Calculated properties

Q: What does r2SCAN+rVV10 give for the Zr2Hf2C3N (11-20) surface (R-3m) (6.5 Å film)?
A: The average DOS within approximately ±0.2 eV of the Fermi level is 0.305 states/eV per atom.

Q: What does HSE06@PBE give for the PtCs2C2 (11-20) surface (P-3m1) (8.6 Å film)?
A: The calculated direct band gap is 1.620 eV.

Task: estimate the PBE+D3(BJ) result for a sheet of Bi3SbTe6 (Cm) (2 layers).
Answer: cleavage energy 0.46 J/m²

Q: What does PBEsol give for the (010) surface of orthorhombic PtSi (Pnma) (7.2 Å film)?
A: The WF is 4.94 eV.
When PtSi (Pnma) is measured, the work function is 5.4 eV (300 K).

Task: estimate the PBE result for the (100) surface of orthorhombic MnCoSi (Pnma) (8.6 Å film).
Answer: WF 4.06 eV

Q: What does LDA give for the TaAlO4 (110) surface (I41md) (9.2 Å film)?
A: The conduction band minimum below the vacuum level is 5.32 eV.

Q: What does PET-OMat-S (machine-learned potential) give for Al4CoRh2Ru (P4mm) (remark: without LO-TO splitting)?
A: The top zone-centre optical mode is 391 cm-1.

Q: What does EAM (force field) give for Al5Ag2Ni (Pmm2) (remark: doubtful: it relaxed to a cell whose proportions differ from the given one's by over 8%)?
A: The lowest zone-centre optic mode frequency (negative when imaginary) is 45.33 cm-1.

Task: estimate the r2SCAN result for the Fe2Sr3O5 (010) surface (Immm) (3.8 Å film).
Answer: E_vac − E_VBM 2.48 eV

Q: What does r2SCAN+D3(BJ)-ATM give for ZnMgSSe (P3m1)?
A: The bulk modulus B is 64 GPa.

Q: What does MACE-MPA-0 (machine-learned potential) give for Ge2Sb2Te5 (Cm)?
A: The mean atomic volume is 32.5 Å^3/atom.

Q: What does LDA give for the Mo2W3 (100) surface (C2/m) (12.8 Å film)?
A: The avg. NN distance r_NN is 2.614 Å, the slab thickness d between the centres of the outermost atoms is 11.16 Å and the minimum nearest-neighbour distance is 2.530 Å.

Task: estimate the PBEsol result for Ga3Al3As3SbP2 (P31m).
Answer: estimated Vickers hardness (empirical correlation) 6.110 GPa, aggregate compressional wave velocity V_P 5.449 km s⁻¹, v_t (polycrystal) 3.086 km s⁻¹ and θ_D from elastic constants 360.6 K

Task: estimate the vdW-DF-C09 result for FeLiP (P4/nmm).
Answer: average DOS within approximately ±0.4 eV of the Fermi level 0.571 states/eV per atom

Task: estimate the PBEsol result for the body-centered cubic Mo (311) surface (3.8 Å film).
Answer: calculated E_gap 0.00 eV
Experimentally, bulk Mo (Im-3m) has a band gap of 0 eV (a metal, no gap).

Task: estimate the PBE result for a neutral As-on-Pd antisite (As(Pd)) in Pd2BaAs2 (P4/mmm) (30-atom cell, from the pure elements).
Answer: defect formation energy 1.18 eV